First-principles data

Task: estimate the DFT-r2SCAN result for Mg5 Si1 (Cmcm, #63).
Answer: V/N 22 Å³/atom

Q: What does DFT-HSE06 give for O3 Pb1 Re1 (Imma, #74)?
A: The calculated energy band gap is 1.7 eV.

Q: What does r²SCAN+U give for TiIrF5 (P4/mmm)?
A: The density is 4.94 g/cm³, the signed distance to the hull of all other phases (positive above) is 204 meV per atom and the total density of states (TDOS) at E$_F$ is 0.29 per eV per atom.

Q: What does r²SCAN+rVV10 give for Sb3 Te5 (I4/mmm, #139)?
A: The density is 6.66 g/cm³, the signed distance to the hull of all other phases (positive above) is 131 meV per atom, the cohesive energy (E$_{coh}$) is 2.60 eV/atom and the total density of states (TDOS) at E$_F$ is 0.38 per eV per atom.

Q: What does r²SCAN+rVV10 give for As2 Se7 Si1 (P2/c, #13)?
A: The density is 3.79 g/cm³, the signed distance to the hull of all other phases (positive above) is 88 meV per atom and the cohesive energy (E$_{coh}$) is 3.12 eV/atom.

Q: What does DFT-r2SCAN give for Se2 Si1 Sr4 (P6$_3$/mmc, #194)?
A: The magnetic moment is 0.0 μB per atom.

Task: estimate the HSEsol result for Ba1 Sb2 Te4 (I$\bar{4}$2d, #122).
Answer: formation energy per atom -0.6 eV/atom

Task: estimate the DFT-r2SCAN result for Al1 As3 Ca3 (Cmce, #64).
Answer: density 3.50 g/cm³ and cohesive energy (E$_{coh}$) 3.88 eV/atom

Task: estimate the DFT-r2SCAN result for B5 Ho8 Ir24 (R$\bar{3}$m, #166).
Answer: bulk modulus K 238 GPa

Q: What does r²SCAN+rVV10 give for Ga2O(CN2)2 (P42/mnm)?
A: The calculated minimum vertical gap between the valence and conduction bands is 2.30 eV.

Task: estimate the DFT-r2SCAN result for Cu1 N3 Th1 Zr1 (Pnma, #62) (spin polarisation off).
Answer: V/N 13 Å³/atom

Task: estimate the r²SCAN+rVV10 result for O5 Pt2 Se1 (Cmcm, #63).
Answer: magnetic moment 0.0 μB per atom

Q: What does DFT-HSE06 give for Fe2SiO5 (I41/amd)?
A: The HSE06 mean altermagnetic band splitting is 0.108 eV.

Task: estimate the DFT-r2SCAN result for Al10 Ge2 O19 (Cmc2$_1$, #36).
Answer: density 3.44 g/cm³, signed distance to the hull of all other phases (positive above) 67 meV per atom and cohesive energy (E$_{coh}$) 6.11 eV/atom

Task: estimate the r²SCAN+rVV10 result for Ir2 O7 Si1 (P2$_1$, #4).
Answer: density 7.25 g/cm³, signed distance to the hull of all other phases (positive above) 131 meV per atom, cohesive energy (E$_{coh}$) 5.38 eV/atom and total density of states (TDOS) at E$_F$ 0.36 per eV per atom

Task: estimate the r²SCAN+U result for Li1 O3 W1 (Pnma, #62).
Answer: formation energy per atom -2.2 eV/atom

Q: What does r²SCAN+rVV10 give for MnFeSnSe3 (Cmcm)?
A: The magnetic moment is 0.2 μB per atom.

Task: estimate the DFT-r2SCAN result for Ge1 N3 P1 Sr1 (P2$_1$, #4).
Answer: V/N 14 Å³/atom

Task: estimate the G0W0 from r²SCAN result for Al1 Cs1 F6 Mg1 (Imma, #74).
Answer: calculated minimum direct gap minus fundamental gap from G0W0, excluding exciton binding 0.17 eV

Q: What does DFT-r2SCAN give for C6 Ti1 (P6/mmm, #191)?
A: The magnetic moment is 0.0 μB per atom.

Q: What does DFT-r2SCAN give for Ba2 In2 N4 Sn1 (P$\bar{1}$, #2)?
A: The V/N is 24 Å³/atom.

Task: estimate the TASK result for calcium metagermanate perovskite (Pnma, #62).
Answer: calculated E$_g$^dir − E$_g$ (TASK) 0.07 eV

Q: What does PBEsol+DMFT at 600 K with a fixed double counting give for Co6 La8 Mg1 (R$\bar{3}$, #148) (double counting: fixed, kelvin: 600)?
A: The magnetic-ion share of the DMFT DOS at the gap edge where that share is smaller (0 if gapless or if a wide band sets the gap) is 0.00 %.

Q: What does r²SCAN+U give for B1 Ni1 O4 Y1 (P2$_1$/c, #14)?
A: The magnetic moment is 0.0 μB per atom.